Calculated properties

| formula | space group | case | method | remark | highest Γ-point phonon frequency [1/cm] |
|---|---|---|---|---|---|
| titanium nitride bromide | #166 | uniaxial [11-20] strain of -3%, laterally clamped | optB88-vdW | without LO-TO splitting | 600 |
| Al3As4Ga2Sb | #160 | - | DFT-PBEsol | without LO-TO splitting | 374 |
| MgNa2SiTe4 | #121 | - | LDA+SOC | without LO-TO splitting | 343 |
| Ba5In | P4/mmm | +1.2% biaxial strain in the (100) plane | DFT-HSE06 | without LO-TO splitting | 78 |
| Cl6Na2PbSr | #146 | at the lattice parameters of Na2SrPbBr6 | DFT-r2SCAN | without LO-TO splitting | 199 |
| CrNNb | #129 | uniaxial [001] strain of +2%, laterally clamped | DFT-HSE06 | without LO-TO splitting | 588 |
| TaAlCo4 | F-43m | - | DFT-PBEsol | without LO-TO splitting | 414 |
| BaIn3Mg | #119 | -0.5% (001) biaxial strain | SevenNet-0 (machine-learned potential) | without LO-TO splitting | 167 |